transition-state theory on r2SCAN+rVV10 run on amorphous Si3N4 with 4.3 NH2 and 4.3 NH per nm², RuO4 adsorbed, 1.16 nm² cell, gas at 10 Pa (remark: not checked against measurements; an electron probably moves on adsorption; its electronic state is in doubt; one patch of a glass that a learned potential made; the slab has a lower form) finished: base-10 logarithm of the equilibrium fractional coverage of the intact adsorbate at 250 °C, without reactions = -4.8
transition-state theory on optB88-vdW//r2SCAN+rVV10 run on clean (0001) facet of Ru, HfI4 adsorbed on a full inhibitor layer of trimethoxy(propyl)silane (bound by Si(nPr)(OMe)3 → SiC6H15O3* + ½ H2; 1.9 per nm²), less one molecule per cell,, supercell area 1.57 nm², p_gas = 10 Pa (remark: not checked against measurements; with estimated vibrations) finished: base-10 logarithm of the equilibrium fractional coverage of the intact adsorbate at 250 °C, without reactions = 0.0
transition-state theory on r2SCAN+rVV10 run on a-Al2O3 (7.2 OH/nm²), tetrakis(dimethylamido)molybdenum adsorbed on a full inhibitor layer of acetylacetone (enol) (bound by Hacac + OH* → C5H7O2* + H2O; 3.6 per nm²), less one molecule per cell,, supercell area 1.11 nm², p_gas = 10 Pa (remark: not checked against measurements; one patch of a glass that a learned potential made; the slab has a lower form; with estimated vibrations) finished: base-10 logarithm of the equilibrium fractional coverage of the intact adsorbate at 250 °C, without reactions = -8.2
transition-state theory on ωB97M-V//r2SCAN+rVV10 run on methylated amorphous SiO2 with 2.8 Si-CH3/nm² and 1.4 OH/nm² (model of SiOCH), butylphosphonic acid adsorbed, supercell area 1.45 nm², p_gas = 10 Pa (remark: not checked against measurements; one patch of a glass that a learned potential made; the slab may have a lower form) finished: base-10 logarithm of the equilibrium fractional coverage of the intact adsorbate at 250 °C, without reactions = -3.6
transition-state theory on optB88-vdW//r2SCAN+rVV10 run on clean (110) facet of W, (cyclopentadienyl)tris(dimethylamido)hafnium adsorbed on a full inhibitor layer of butanoic acid (bound by nPrCOOH → C4H7O* + O* + ½ H2; 4.0 per nm²), supercell area 1.48 nm², p_gas = 10 Pa (remark: not checked against measurements; with estimated vibrations) finished: base-10 logarithm of the equilibrium fractional coverage of the intact adsorbate at 250 °C, without reactions = -3.3
transition-state theory on r2SCAN+rVV10 run on bare TiN(100), RuO4 adsorbed on a full inhibitor layer of thiophene (bound by thiophene → C4H3S* + ½ H2; 3.9 per nm²), less one molecule per cell,, 1.78 nm² cell, gas at 10 Pa (remark: not checked against measurements; its electronic state is in doubt; with estimated vibrations) finished: base-10 logarithm of the equilibrium fractional coverage of the intact adsorbate at 250 °C, without reactions = 0.0
transition-state theory on optB88-vdW//r2SCAN+rVV10 run on clean (111) facet of Cu, HfCl4 adsorbed on a full inhibitor layer of trichloro(propyl)silane (bound by Si(nPr)Cl3 → SiC3H7Cl2* + Cl*; 2.0 per nm²), supercell area 1.48 nm², p_gas = 10 Pa (remark: not checked against measurements; the adsorbed precursor has a lower state, perhaps behind a barrier; with estimated vibrations) finished: base-10 logarithm of the equilibrium fractional coverage of the intact adsorbate at 250 °C, without reactions = -7.9
transition-state theory on ωB97M-V//r2SCAN+rVV10 run on a-HfO2 (6.7 OH/nm²), HfI4 adsorbed on a full inhibitor layer of (dimethylamino)trimethylsilane (bound by SiMe3(NMe2) + H* → SiC3H9* + C2H7N; 2.5 per nm²), supercell area 1.19 nm², p_gas = 10 Pa (remark: not checked against measurements; one patch of a glass that a learned potential made; with estimated vibrations) finished: base-10 logarithm of the equilibrium fractional coverage of the intact adsorbate at 250 °C, without reactions = -0.8